At the r²SCAN level, Ag2Cu2O3 in I41/amd shows a calculated density of 7.03 g/cm^3, a formation energy with respect to competing phases of 6 meV atom⁻¹ and an atomisation energy per atom of 3.64 eV atom⁻¹.
According to r2SCAN+rVV10, alpha-Ga₄GeO₈ in C2/m, No. 12 has a calculated density of 5.69 g/cm^3, a formation energy with respect to competing phases of 8 meV atom⁻¹ and an atomisation energy per atom of 5.08 eV atom⁻¹.